Simulation summary

| Compound | System | Theory | Remark | Bader charge of the reacting Cu atom at the transition state [e] | Bader charge of the reacting N atom at the transition state [e] | Bader charge of the reacting Ta atom at the transition state [e] | Bader charge of the reacting Cl atom at the transition state [e] |
|---|---|---|---|---|---|---|---|
| clean Cu(111) | reaction [C6H6N]* + TaCl5 → Cl* + [C6H6N]TaCl4 at a full inhibitor layer of aniline (bound by aniline → C6H6N* + ½ H2; 5.4 per nm²), less one molecule per cell,, cell footprint 1.48 nm² | r2SCAN+rVV10 | an unconfirmed saddle | 0.11 | -1.19 | 2.34 | -0.59 |